PBE run on hexagonal LaRu₃GeSi (P6/mmm) (remark: doubtful: it includes the strain energy of another functional's geometry) finished: energy relative to the P-6c2 order = -6.408 meV/atom